Computed values

crystal & symmetry & method & result \\
\hline
MgAgAl & Cmcm & phonons alone in r²SCAN, at 300 K & r2SCAN electron mean free path at 300 K 15.2 nm \\
KAsSeS & Cc & r²SCAN+rVV10 & ρ$_{calc}$ 3.21 g/cc; cohesive energy of the solid 3.18 eV per atom \\